## K3AuTe (Cmcm)
DFT (r2SCAN) results
bulk modulus: 14 GPa

## ordered CdSn0.5Ge0.5As2 (I-4)
r2SCAN+rVV10 results
calculated direct band gap: 0.07 eV

## Ba3In2O5F2 (I4/mmm)
DFT (r2SCAN) results
remark: or more
largest principal effective mass of holes: 50 m_e

## Ba2ZnSi2O7 (C2/c)
an optimally tuned hybrid (PBE-based, with a spin-orbit correction) results
calculated E_g^dir − E_g (optimally tuned hybrid): 0.14 eV

## (22-1)-oriented In5As3Se3 surface (Cm)
r2SCAN+rVV10 results
surface formation energy: 0.7 J m-2

## Ge3TeSe2 (P3m1)
DFT (r2SCAN) results
m*_DOS,e: 0.78 m_e
valence-band DOS effective mass: 0.72 m_e
r²SCAN mean hole effective mass m_h*: 0.22 m_e
minimum energy separation to the next conduction band for states near the CBM: 0.32 eV
electron effective mass in the lightest direction: 0.12 m_e
m*_e along the heaviest axis: 0.31 m_e

## Mg2HfSn(SO4)6 (R3)
DFT (r2SCAN) results
calculated band gap E_g: 4.6 eV

## AuSn8W7O32 (P1)
DFT (r2SCAN) results
calculated band gap E_g: 0.6 eV

## Ag2HgSnTe3S (Cm), mercury monovacancy
the study of a defect in DD-RSH-CAM (with r2SCAN+rVV10's lattice and size correction) results
DD-RSH-CAM acceptor ionisation energy of the defect, measured from the valence band edge: 0.35 eV
distance of the deepest charge transition level from the closer band edge, calculated with DD-RSH-CAM: 0.35 eV

## ordered In0.75Ga0.25Bi (P-43m)
r2SCAN+rVV10 results
net magnetic moment μ: 0.0 μB per atom

## Mg2Cd3Se5 (I-4m2), Ge on Se's site
r2SCAN+rVV10, against HSE06's band edges results
donor ionization energy ΔE_D from the conduction band edge: 1.44 eV
distance of the deepest charge transition level from the closer band edge: 0.82 eV

## ZrNF (Pmmn)
hybrid DFT (HSE06) results
calculated direct band gap: 3.12 eV

## BeSO4 (I-4)
hybrid DFT (HSE06) results
heat of formation: -1.9 eV per atom
measured: formation enthalpy -1205 kJ/mol (298 K)

## (001)-oriented Pd7Au5 surface (C2/m)
DFT (r2SCAN) results
r²SCAN adsorption energy of H: -0.74 eV
ΔE_ads(OOH) at the r²SCAN level: 3.572 eV
atomic hydrogen adsorption energy minus OOH adsorption energy from the r²SCAN meta-GGA: -4.31 eV

## Ca2Ni3Ga5 (Ibam)
DFT (r2SCAN) results
rigidity modulus: 43 GPa
elastic modulus: 111 GPa

## (110)-oriented CaLa2Bi2 surface (P4/mbm)
r2SCAN+rVV10 results
work function Φ: 3.1 eV